Simulation summary

Crystal; Symmetry; Case; Functional; Remark; Result; observed
HfO2; P42/nmc; -1.6% uniaxial strain along [100]; r2SCAN; -; "frequency of the lowest Γ-point optical mode (negative values denote imaginary frequencies) -51.53 cm-1; average high-frequency dielectric constant 4.726; polarization-averaged long-wavelength refractive index 2.174"; unstrained HfO2 (phase not stated): electronic permittivity 4 (refractive index squared), refractive index 2.122 (at 589 nm)
ZrTa3Nb4N8; P3m1; -; PET-OMAD-S (machine-learned potential); -; compression modulus 292 GPa; -
LSAO; I4mm; -; r2SCAN+rVV10; -; volume per atom 12.6 Å3/atom; -
double perovskite Sr2AlSbO6; -; -; PBE+D4; doubtful; harmonic mean of the directional hole effective masses 0.943 mₑ; -
Hf3Zr2S10; -; isolated sheet; r2SCAN; -; IP 6.76 eV; -
Y5Ni2Bi; I4/mcm; biaxially strained by -2.4% in the (001) plane; PBEsol; -; "strain energy 4.456 meV/atom; avg. in-plane stress (+ = tension) -1.118 GPa"; -
Fe2PtPd; Pmmm; -; RPBE; -; theoretical VBM–CBM gap 0.00 eV; -
PdNiZn2; P4/mmm; -0.8% uniaxial deformation along [110]; PBE; -; average transverse strain 0.327 %; -
Sc2InAlO6; R3; -; PBE; -; harmonic mean of the directional hole effective masses 1.676 mₑ; -
GeC3O8; C2; biaxially strained by +1.5% in the (001) plane; GLLB-SC; -; harmonic mean of the directional hole effective masses 2.356 mₑ; -
LiPtAgGa; F-43m; -; PBEsol; -; formation enthalpy -0.43 eV atom⁻¹; -
FeNi3S8; R-3; -; PET-OMat-S (machine-learned potential); -; frequency of the lowest Γ-point optical mode (negative values denote imaginary frequencies) 138.7 cm-1; -
germanium carbide; -; isolated sheet, uniaxial Δa/a0 = +0.8%, with a the shortest lattice vector; PBE+D3; -; "strain energy 1.297 meV/atom; uniaxial stress as force per unit width (positive for tension) 1.139 N/m"; -
Be4TeSe3; P-43m; -; PBEsol; -; theoretical minimum direct energy gap 1.857 eV; -
Sc2GaAlN4; Imm2; -; PBEsol; -; "ρ_calc 4.946 g/cm3; nearest-neighbor distance averaged over all atoms 2.082 Å; cell length a 4.361 Å; unit-cell parameter b 4.370 Å; unit cell dimension c 17.10 Å"; -
HfSe2; P-3m1; on the lattice of HfS2; PBE+D3(BJ); -; "nearest-neighbor distance averaged over all atoms 2.632 Å; ⟨dNN⟩ (Se site, 3-fold coordination) 2.632 Å"; -